DFT results

r2SCAN meta-GGA predicts that Al8Mn4U in I4/mmm has a width of hyperbolic range of 0.00 eV and a mean interband ε2 from 800 to 2500 nm of 41.
r2SCAN meta-GGA gives As3PPd4Sr2 in P-4m2 a width of hyperbolic range of 0.00 eV and a mean interband ε2 from 800 to 2500 nm of 36.
r2SCAN meta-GGA predicts that CaPd2Si2 in P4/nmm has a width of hyperbolic range of 0.00 eV and a mean interband ε2 from 800 to 2500 nm of 39.
r2SCAN meta-GGA predicts that AlCu4Y5 in P4/mmm has a width of hyperbolic range of 0.00 eV and a mean interband ε2 from 800 to 2500 nm of 33.
r2SCAN meta-GGA predicts that Ca2Zn7 in R-3m has a width of hyperbolic range of 0.00 eV and a mean interband ε2 from 800 to 2500 nm of 46.
r2SCAN meta-GGA predicts that Ga3Bi in P63/mmc has a width of hyperbolic range of 0.00 eV and a mean interband ε2 from 800 to 2500 nm of 80.
r2SCAN meta-GGA predicts that Al6SrZn2 in P4/mmm has a width of hyperbolic range of 0.00 eV and a mean interband ε2 from 800 to 2500 nm of 48.
r2SCAN meta-GGA gives Ho2Ni2Pb in Cmmm a width of hyperbolic range of 0.00 eV and a mean interband ε2 from 800 to 2500 nm of 30.
r2SCAN meta-GGA gives GeZn5 in Cmmm a width of hyperbolic range of 0.00 eV and a mean interband ε2 from 800 to 2500 nm of 63.
r2SCAN+rVV10 predicts that BaCa2Ir in Cmcm has a width of hyperbolic range of 0.00 eV and a mean interband ε2 from 800 to 2500 nm of 21.
r2SCAN meta-GGA predicts that Hf3Zn5 in Cmcm has a width of hyperbolic range of 0.00 eV and a mean interband ε2 from 800 to 2500 nm of 42.
r2SCAN meta-GGA gives P2Sc3Se in I4/mmm a width of hyperbolic range of 0.00 eV and a mean interband ε2 from 800 to 2500 nm of 2.7.
r2SCAN meta-GGA gives Cu5NiZn6 in Cmmm a width of hyperbolic range of 0.00 eV and a mean interband ε2 from 800 to 2500 nm of 12.
r2SCAN meta-GGA gives Pd2Au3Bi2 in P-1 a width of hyperbolic range of 0.00 eV and a mean interband ε2 from 800 to 2500 nm of 42.
r2SCAN meta-GGA gives Zr2TiIr2In3 in Amm2 a width of hyperbolic range of 0.00 eV and a mean interband ε2 from 800 to 2500 nm of 48.
r2SCAN meta-GGA predicts that AuTaZn2 in P4/mmm has a width of hyperbolic range of 0.00 eV and a mean interband ε2 from 800 to 2500 nm of 34.